DFT results

A neutral missing B atom (v_B) in ZnB2CrO6 (space group R-3) (40-atom simulation cell) was studied in r2SCAN meta-GGA, where its mean outward shift of the defect site's first shell of neighbours equals 0.223 Å and its largest shift of a host atom equals 0.237 Å.
Within r2SCAN meta-GGA, a neutral missing Sr atom (v_Sr) (12-fold site) in SrYO (space group P-1) (36-atom simulation cell) is found to have a mean outward shift of the defect site's first shell of neighbours of -0.063 Å and a largest shift of a host atom of 0.569 Å.
Neutral antisite Fe on the Sn sublattice (Fe_Sn) in Y3FeAl3Sn2 (space group P-62m) (27-atom simulation cell) was studied in r2SCAN meta-GGA, where its mean outward shift of the defect site's first shell of neighbours equals -0.166 Å and its largest shift of a host atom equals 0.222 Å.
Within r2SCAN meta-GGA, a neutral missing As atom (v_As) in trilithium arsenide (space group P63/mmc) (24-atom simulation cell) is found to have a mean outward shift of the defect site's first shell of neighbours of 0.079 Å and a largest shift of a host atom of 0.299 Å.